Sr4GeSeI2 in P2/m by r2SCAN meta-GGA -> cell length a 8.001 Å, length of lattice vector b 4.654 Å, cell length c 8.338 Å